First-principles data

When ethanethiol adsorbed on a-SiO2 slab with 4.1 surface OH per nm² (10 Pa gas pressure, 1.45 nm² cell) is calculated with transition-state theory on rev-vdW-DF2//r²SCAN+rVV10 (remark: not checked against measurements; one patch of a glass that a learned potential made; the slab has a lower form), the base-10 logarithm of the equilibrium fractional coverage of the intact adsorbate at 250 °C, without reactions is -5.1.